Computed values

| crystal | symmetry | case | theory | remark | result |
|---|---|---|---|---|---|
| monoclinic HfO2 | - | (Li(i)–Mg(Hf)) defect complex, charge -1, atom: Li with 5 O at 1.90 to 2.07 Å, 1 Mg at 2.30 Å and 1 Hf at 2.71 Å, part of the defect | HSE06 ΔSCF on r²SCAN geometries | such values missed their lab check, which had only other elements | Li 1s binding energy minus that of lithium substituting for hafnium in charge state -3 0.47 eV |
| hexagonal GaN | - | (Li(Ga)–Al(Ga)) defect complex, charge -2, atom: Li with 4 N at 2.03 to 2.05 Å, part of the defect | HSE06 ΔSCF on r²SCAN geometries | such values missed their lab check, which had only other elements | Li 1s binding energy minus that of lithium substituting for gallium in charge state -2 0.09 eV |
| quartz (SiO2) | P3_221 | (Li(i)–Al(Si)) defect complex, charge 0, atom: Li with 4 O at 1.91 to 2.00 Å, 1 Al at 2.60 Å and 1 Si at 2.61 Å, part of the defect | r²SCAN ΔSCF | such values missed their lab check, which had only other elements | ΔE_B(Li 1s) relative to Li_i (q = +1) -1.49 eV; Li 1s BE shift due to initial-state effects, relative to the Li_i defect at q = +1 -1.45 eV; final-state component of the Li 1s CLS (vs. Li_i with q = +1) -0.04 eV |